crystal	space group	case	functional	remark	result
Ga3Co4Mn	#42	-	DFT (r2SCAN)	-	average volume per atom 11.8 Å^3/atom
Zn2HgSe2S	#36	-	r2SCAN+rVV10	-	mass density 6.19 g/cc; formation energy with respect to competing phases 42 meV per atom; cohesive energy Ec 2.74 eV atom⁻¹
TiHf4N4	#87	-	DFT (r2SCAN)	the magnetic order is undecided	magnetic moment 0.05 μB per atom
Sr12Co10O27	P1	-	DFT (r2SCAN)	the magnetic order is undecided	maximum local magnetic moment 2.42 Bohr magnetons; μ0M 0.07 T; energy of the lowest non-ferromagnetic order relative to the ferromagnetic state -3 meV per magnetic atom
Ta3B2	#127	single zinc impurity atom	DFT (r2SCAN)	-	dilute heat of solution of Zn 0.95 eV; solution energy of Zn at the solubility limit 1.25 eV; relaxation volume of the Zn solute 9.0 Å^3
AlMgSc	#194	-	DFT (r2SCAN)	-	formation enthalpy -0.28 eV atom⁻¹
Al2Ca4Si2O11	#5	-	the Bethe-Salpeter equation (on r2SCAN's bands)	-	Bethe-Salpeter binding energy Eb of the first singlet exciton 0.686 eV; energy offset ΔE of the lowest optically bright exciton from the lowest singlet state 0.000 meV; energy spacing from the lowest singlet exciton (S1) to the first nondark one 0.000 meV; first bright exciton's total oscillator strength 0.20 per nm³; oscillator strength f of the lowest-energy bright exciton, maximized over light polarization 0.6 per nm³
BaSrZrNbO6	P4mm	-	DFT (PBEsol)	-	formation enthalpy -3.13 eV atom⁻¹
γ′-Co3Ta	-	-	DFT (r2SCAN)	-	shear modulus 91 GPa; Young's modulus 244 GPa
HgMnCl4	P2/m	-	hybrid DFT (HSE06)	-	calculated smallest valence-to-conduction band separation at the same k-point 3.08 eV; calculated electronic band gap Eg with SOC included 3.09 eV
Ni2HfSi	Pnma	(101) surface	RPBE	-	DFT-RPBE adsorption energy E_ads of H -0.54 eV; DFT-RPBE adsorption energy E_ads of S -2.44 eV; RPBE adsorption energy of H relative to that of S 1.90 eV
MoTi2Si6	#21	-	DFT (r2SCAN)	-	bulk modulus 172 GPa